Formula & System & Method & Remark & Result \\
\hline
CHF$_3$ adsorbed at the bare (101) facet of anatase-phase TiO$_2$ & coverage 0.86 per nm², intact & r2SCAN+rVV10 & not checked against measurements & E$_{ads}$ (negative for stable adsorption) -0.52 eV \\
Ti(NEtMe)4 adsorbed on α-cristobalite SiO2(101) with 4.9 single silanols per nm² & coverage 0.61 per nm², intact & RPBE-D3//r2SCAN+rVV10 & the same calculation in r2SCAN+rVV10 missed its lab check; at best metastable, as a reacted form is lower in r2SCAN+rVV10 & E$_{ads}$ (negative for stable adsorption) -1.21 eV \\
MoO$_2$ on O-precovered Mo(110) (10.7 O/nm²) & 1.12 nm² cell & rev-vdW-DF2 & this method missed its lab check on clean surfaces; the layer rearranges into a higher form than its reference, and a lower one may exist; the layer has a lower arrangement that the search missed & adsorption energy (negative values indicate binding) -4.23 eV \\
SiMe2(NMe2)2 adsorbed on bare CoSi2(111), ending in a Si-Co-Si trilayer & coverage 0.91 per nm², intact & r2SCAN+rVV10 & not checked against measurements & E$_{ads}$ (negative for stable adsorption) -1.29 eV \\